Computed values

We ran r²SCAN on monoclinic Pr(SO4)Cl in P21/c and found that its bulk modulus (K) is 60.2 GPa.